Simulation summary

Q: What does LDA give for Ag2PtF6 [P-3m1]?
A: The effective mass of electrons is 1.06 m_0.

Q: What does HSE06+D3(BJ) give for Sn2PtS6 [P-3m1]?
A: The effective mass of electrons is 0.42 m_0.

Q: What does SCAN give for Y2Si2O7 [Fd-3m]?
A: The effective mass of electrons is 1.30 m_0.

Q: What does PBEsol give for YSO [Cm] (remark: doubtful)?
A: The effective mass of electrons is 1.77 m_0.

Q: What does rVV10 give for C5H5FIN [P2_1/m] (at 4.5 GPa)?
A: The effective mass of electrons is 1.09 m_0.

Task: estimate the mBJ result for In2SnGeO7 [Cm].
Answer: effective mass of electrons 0.35 m_0

Q: What does PBEsol give for cubic Y2O3 [Ia-3]?
A: The effective mass of electrons is 0.52 m_0.

Q: What does PBEsol give for Zn5SeTe4 [I-4]?
A: The effective mass of electrons is 0.08 m_0.

Q: What does HSE06 give for Li2CdSTe [P3m1]?
A: The effective mass of electrons is 0.19 m_0.

Q: What does r²SCAN give for CaAu2SiSe4 [I222]?
A: The effective mass of electrons is 0.27 m_0.

Q: What does r²SCAN give for Na2AlCoO4 [P2/m]?
A: The effective mass of electrons is 1.08 m_0.

Task: estimate the r²SCAN result for YAuSnS3 [Cmcm] (remark: doubtful).
Answer: effective mass of electrons 0.46 m_0

Q: What does HSE06+D3(BJ) give for C10H6Ga2F4N4 [C2/m] (uniaxially strained by +1.5% along [001])?
A: The effective mass of electrons is 2.80 m_0.

Task: estimate the PBEsol result for Ga7P5As2 [I-4m2] (remark: doubtful).
Answer: effective mass of electrons 0.18 m_0

Task: estimate the rev-vdW-DF2 result for In2Ga4SeS5 [Cm] (shear strain of +1.8% between the [010] and [100] directions).
Answer: effective mass of electrons 0.15 m_0

Q: What does PBEsol+D3(BJ) give for NaSrHgBi [F-43m]?
A: The effective mass of electrons is 0.15 m_0.

Task: estimate the PBEsol result for CsRhSe2 [R-3m].
Answer: effective mass of electrons 0.27 m_0

Q: What does r2SCAN+rVV10 give for tetragonal CHN (at 1 GPa)?
A: The effective mass of electrons is 1.48 m_0.

Q: What does PBEsol+D3(BJ) give for P4SO6 [P21/c]?
A: The effective mass of electrons is 1.49 m_0.

Q: What does r²SCAN give for CaMgTeSO8 [P3m1]?
A: The effective mass of electrons is 0.59 m_0.

Q: What does r²SCAN give for AgPb2GaS4 [Pmn21]?
A: The effective mass of electrons is 0.54 m_0.

Task: estimate the TASK result for Al4B3P7 [Imm2] (using the Al4B3As7 cell parameters) (remark: doubtful).
Answer: effective mass of electrons 0.34 m_0

Task: estimate the r2SCAN+D3(BJ) result for Mo2S2SeTe [P3m1].
Answer: effective mass of electrons 0.67 m_0

Q: What does r²SCAN give for HgZn3S4 [P3m1] (-2% biaxial strain in the (0001) plane)?
A: The effective mass of electrons is 0.17 m_0.